Simulation summary

r2SCAN meta-GGA gives a Ni interstitial (Niᵢ) in Y₂HfN₃ in Immm a ΔV on adding one Ni atom of 17.1 Å³ and a difference in total cell magnetic moment (with minus without one interstitial Ni atom) of 0.00 μ_B.

r2SCAN meta-GGA gives La₂SiO₄(CN₂) in P2₁/c a G-modulus of 44 GPa and a Young's modulus of 114 GPa.

G0W0 with spin-orbit coupling predicts that Mg₄Cd₈Zn₄OTe₁₅ in P1 has a calculated band-gap energy of 1.6 eV.

DFT (PBEsol) predicts that Ba₇AlTa₁₆O₄₈ in P1 has a G-modulus of 33 GPa and a Young's modulus of 87 GPa.

r²SCAN+rVV10 gives ordered CaSe₀.₅S₀.₅ in I4̄2d a bulk modulus K of 39 GPa.

r2SCAN meta-GGA predicts that Ba₅Sb₂O₂ in P4/mmm has a volumetric mass density of 5.27 g cm⁻³, an energy relative to competing phases of 38 meV atom⁻¹ and a cohesive energy (E_coh) of 4.30 eV/atom.

r2SCAN meta-GGA gives Lu3Co2Al3 in Cmcm a formation energy of -0.4 eV/atom.

r2SCAN meta-GGA predicts that CaAu in Cmcm has a G-modulus of 20 GPa and a Young's modulus of 54 GPa.